Within DFT (r2SCAN), In9Mo2Nb (Fmmm) is found to have a Nb–neighbour distance averaged over the 12 closest atoms of 3.083 angstrom.